Compound & Symmetry & Functional & Result \\
\hline
ethanedioic acid & Pbca, no. 61 & r2SCAN+rVV10 & H–O nearest-neighbor distance 1.00 Å; C–O nearest-neighbor distance 1.22 Å \\
LiPdCl$_4$ & P2$_1$/c, no. 14 & HSE06 & magnitude of the largest Pd magnetic moment within atomic spheres 0.57 μ_B; magnitude of the largest Cl magnetic moment within atomic spheres 0.16 μ_B \\